First-principles data

With r2SCAN-D4/SMD//B3LYP-D4 with 12 explicit outer waters, we obtain for the aqueous equilibrium [MoO(OH)3(H2O)] + C3H4O4 ⇌ [MoO(C3H2O4)(OH)(H2O)2] + H2O (ligand, in any protonation state: malonate) (remark: not checked against measurements, and ωB97M-V/SMD's mean absolute error on binding constants is 2.5 log units) a log K value for the reaction at 25 °C of 4.7.

With r2SCAN-D4/SMD//B3LYP-D4 with no outer waters, we obtain for the aqueous speciation reaction [Hf(OH)4(H2O)2] + C8H6O4 = [Hf(C8H4O4)(OH)2(H2O)3] + H2O (ligand, in any protonation state: phthalate) (remark: not checked against measurements, and ωB97M-V/SMD's mean absolute error on binding constants is 9.3 log units) a log K value for the reaction at 25 °C of 7.7.

With PBE0-D3(BJ)/SMD//B3LYP-D4 with 12 explicit outer waters, we obtain for [Hf(C2O4)2(OH)2(H2O)]2- + C2H2O4 = [Hf(C2O4)3(H2O)2]2- + H2O (aqueous) (ligand, in any protonation state: oxalate) (remark: not checked against measurements, and ωB97M-V/SMD's mean absolute error on binding constants is 2.5 log units) a log K value for the reaction at 25 °C of 12.0.

With r2SCAN-D4/SMD//B3LYP-D4 with 12 explicit outer waters, we obtain for the aqueous equilibrium [Mo(OH)4(H2O)2] + C2H5NO2 ⇌ [Mo(C2H4NO2)(OH)3(H2O)] + 2 H2O (ligand, in any protonation state: glycinate) (remark: not checked against measurements, and ωB97M-V/SMD's mean absolute error on binding constants is 2.5 log units) a log K value for the reaction at 25 °C of 2.7.

With ωB97M-V/SMD//B3LYP-D4 with no outer waters, we obtain for the conversion of [Zr(OH)2(H2O)6]²⁺ to [Zr(C7H4O3)(H2O)6]²⁺ in water with uptake of one C7H6O3 and loss of 2 H2O (ligand, in any protonation state: salicylate) (remark: not checked against measurements, and ωB97M-V/SMD's mean absolute error on binding constants is 9.3 log units) a log K value for the reaction at 25 °C of 4.6 and a standard Gibbs free energy of reaction at 25 °C of -26.4 kJ mol⁻¹.

With DLPNO-CCSD(T)/CBS//B3LYP-D4 plus ωB97M-V/SMD solvation with no outer waters, we obtain for the aqueous equilibrium [Sb(OH)6]⁻ + C2H5NO2 ⇌ [Sb(C2H4NO2)(OH)5]⁻ + H2O (ligand, in any protonation state: glycinate) (remark: not checked against measurements, and ωB97M-V/SMD's mean absolute error on binding constants is 9.3 log units) a log K value for the reaction at 25 °C of -1.5.

With PBE0-D3(BJ)/SMD//B3LYP-D4 with no outer waters, we obtain for the ligand exchange [Zr(OH)4(H2O)2] + C4H4O4 → [Zr(C4H2O4)(OH)2(H2O)2] + 2 H2O in water (ligand, in any protonation state: maleate) (remark: not checked against measurements, and ωB97M-V/SMD's mean absolute error on binding constants is 9.3 log units) a log K value for the reaction at 25 °C of 9.5.

With ωB97M-V/SMD//B3LYP-D4 with 12 explicit outer waters plus a DLPNO-CCSD(T) correction found without them, we obtain for the aqueous equilibrium [Zr(OH)4(H2O)2] + C4H7NO4 ⇌ [Zr(C4H5NO4)(OH)2(H2O)2] + 2 H2O (ligand, in any protonation state: iminodiacetate) (remark: not checked against measurements, and ωB97M-V/SMD's mean absolute error on binding constants is 2.5 log units) a log K value for the reaction at 25 °C of 12.1.

With ωB97M-V/SMD//B3LYP-D4 with no outer waters, we obtain for the ligand exchange [Zr(OH)4(H2O)2] + C7H5NO4 → [Zr(C7H3NO4)(OH)2(H2O)2] + 2 H2O in water (ligand, in any protonation state: dipicolinate) (remark: not checked against measurements, and ωB97M-V/SMD's mean absolute error on binding constants is 9.3 log units) a log K value for the reaction at 25 °C of 18.7 and a standard Gibbs free energy of reaction at 25 °C of -106.8 kJ mol⁻¹.

Calculations on the ligand exchange [Mo(OH)4(H2O)2] + C6H6O2 → [Mo(C6H4O2)(OH)2(H2O)2] + 2 H2O in water (ligand, in any protonation state: catecholate) with r2SCAN-D4/SMD//B3LYP-D4 with 12 explicit outer waters (remark: not checked against measurements, and ωB97M-V/SMD's mean absolute error on binding constants is 2.5 log units) yield a log K value for the reaction at 25 °C of 7.6.

Calculations on the aqueous speciation reaction [MoO2(C2HO4)2(H2O)] + C2H2O4 = [MoO2(C2HO4)2(C2H2O4)] + H2O (ligand, in any protonation state: oxalate) with ωB97M-V/C-PCM//B3LYP-D4 with no outer waters (remark: not checked against measurements, and ωB97M-V/SMD's mean absolute error on binding constants is 9.3 log units) yield a log K value for the reaction at 25 °C of -4.4.

Calculations on [WO4]2- + C6H6O3 = [WO3(C6H5O3)(OH)]2- (aqueous) (ligand, in any protonation state: maltolate) with PBE0-D3(BJ)/SMD//B3LYP-D4 with 12 explicit outer waters (remark: not checked against measurements, and ωB97M-V/SMD's mean absolute error on binding constants is 2.5 log units) yield a log K value for the reaction at 25 °C of -0.8.